Relaxed structures from a DFT study of a free-standing 0.47 nm thick (110) film of HfSi2 (Cmcm); 8 atomic layers, both faces Si-terminated and cut 0.38 Å above the next Si layer

They can include metastable forms, forms that only their symmetry keeps from distorting, and reference structures, such as a clean host or a free molecule. Many lattices were held, and may come from another functional.

A film (2 Hf and 6 Si atoms), relaxed in PBEsol:
8
Lattice="3.6376 0 0 0 7.5188 0 0 0 18.9" pbc="T T F"
Si 2.728 7.351 7.504
Si 0.909 5.898 7.939
Si 2.728 3.557 8.679
Hf 0.909 1.371 8.859
Hf 2.728 6.148 10.041
Si 0.909 3.962 10.221
Si 2.728 1.621 10.961
Si 0.909 0.168 11.396

A film (2 Hf and 6 Si atoms), relaxed in r2SCAN:
8
Lattice="3.6376 0 0 0 7.5188 0 0 0 18.9" pbc="T T F"
Si 2.728 7.475 7.452
Si 0.909 6.076 7.827
Si 2.728 3.511 8.74
Hf 0.909 1.376 8.945
Hf 2.728 6.143 9.955
Si 0.909 4.008 10.16
Si 2.728 1.443 11.073
Si 0.909 0.044 11.448
